First-principles data

| Formula | System | Functional | Remark | Result |
|---|---|---|---|---|
| the reaction Rh(acac)(cod)* + O* → Rh(cyclo[CH2CH2CHCHCH2CHCHCH])(acac)* + OH* on Rh(111) precovered with 5.1 O per nm² | 1.57 nm² cell, acac: acetylacetonate, cod: 1,5-cyclooctadiene | rev-vdW-DF2 | - | C-H distance in the transition state (breaking bond) 1.54 Å; H-O distance in the transition state (forming bond) 1.07 Å; magnitude of the transition state's imaginary frequency (rigid slab) 372 cm-1; net Bader charge on the adsorbate in the transition state -0.59 e; zero-point correction to the forward barrier -0.14 eV |
| reaction Co(iPr-amd)2* → Co(CH3CH(CH3)NC(CH3)NC(CH3)CH3)(iPr-amd)* + H* on Co/Si-terminated CoSi(100) precovered with 3.8 I per nm² | 1.56 nm² cell, iPr-amd: N,N'-diisopropylacetamidinate | rev-vdW-DF2 | the program warned about an electronic state; the search may have missed a lower arrangement of the layer | C-H distance in the transition state (breaking bond) 1.82 Å; magnitude of the transition state's imaginary frequency (rigid slab) 202 cm-1; net Bader charge on the adsorbate in the transition state 0.62 e; zero-point correction to the forward barrier -0.15 eV |